- CaCl$_{4}$Mg in C2/m, no. 12, +2% uniaxial strain along [010], other dimensions held: PET-OMAD-S+D3(BJ) (machine-learned potential) strain energy E$_{s}$ 1.689 meV/atom, uniaxial stress (tension positive) 1.133 GPa
- Al$_{2}$As$_{2}$GaP in Cm, no. 8, -2.25% biaxial strain in the (001) plane, other dimensions held: GGA-PBEsol average electron effective mass 0.32 m₀